Computed values

monoclinic ordered NaCl0.8Br0.2 (space group C2/m, no. 12)
functional: r2SCAN meta-GGA
ΔH_f: -2.1 eV/atom

tetragonal RuPt6Pd (space group P4/mmm, no. 123), substitutional copper impurity at the palladium site (Cu_Pd), 1 in every 4 substituted
functional: GGA-PBEsol
density of states within about 0.4 eV of the Fermi energy: 1.383 states/eV per atom

orthorhombic Ti2Rh (space group Cmcm, no. 63), (001) surface, 10.9-Å-thick slab
functional: r2SCAN+D3(BJ)-ATM
remark: doubtful: it includes the strain energy of another functional's geometry
specific surface energy: 2.3 J m⁻²

orthorhombic Rb2CuBr3 (space group Pnma, no. 62), neutral copper interstitial (Cu_i), calculated in a cell of 48 atoms
functional: HSE06 hybrid DFT
computed widest DOS gap near the Fermi level E_F: 2.317 eV
computed highest occupied to lowest unoccupied eigenvalue gap: 0.729 eV
net spin magnetisation per cell: 1 μ_B
highest spin moment of any atom: 0.229 μ_B

orthorhombic MoPd2Ge3 (space group Pmc21, no. 26)
functional: r2SCAN meta-GGA
ΔH_f: -0.3 eV/atom

trigonal Zr3TiSb2As2 (space group P3m1, no. 156), substitutional hafnium impurity at the zirconium site (Hf_Zr) (site 2 of 3), 1 in every 12 substituted
functional: HSE06 hybrid DFT
substitutional energy: 0.4 eV

orthorhombic TlHgAsS3 (space group Cmce, no. 64), substitutional gold impurity at the mercury site (Au_Hg), 1 in every 4 substituted
functional: GGA-PBEsol
remark: doubtful
net spin magnetisation per cell: 0.094 μ_B
highest spin moment of any atom: 0.023 μ_B

monoclinic PtNiSb4 (space group P2/m, no. 10), neutral platinum antisite on the antimony site (Pt_Sb) (next to 2 Ni, 1 Pt and 1 Sb), supercell size: 24 atoms, reference: pure elements
functional: PET-OMat-S (machine-learned potential)
formation enthalpy: 1.1 eV